Calculated properties

formula & case & method & remark & C_Q (e²qQ/h) of ¹⁷O [MHz] \\
\hline
amorphous InGaZnO4 of low density (5.53 g/cm³) & O atom (bonded to 2 In and 1 Ga; 3.23 Å from the defect) at an O vacancy holding one H (charge +1; as H on metal; the missing O was bonded to 1 In, 1 Ga and 1 Zn; nearest metals Ga at 1.7 Å, Zn at 2.0 Å, In at 2.3 Å, Ga at 2.8 Å and Ga at 3.3 Å) & HSE06 on r²SCAN geometries & such values missed their lab check; a learned potential made the glass; includes a lasting rearrangement of the glass & 5.54 \\